Computed values

- Ti3SiC [Pm-3m]: rSCAN density of states within about 0.2 eV of the Fermi energy 0.951 states/eV per atom
- ordered In<sub>0.5</sub>Al<sub>0.5</sub>TiSb<sub>2</sub> [R3m]: AM05 density of states within about 0.2 eV of the Fermi energy 0.637 states/eV per atom, spin polarisation in the vicinity of the Fermi level -9.22 %, largest on-site spin moment 0.873 μB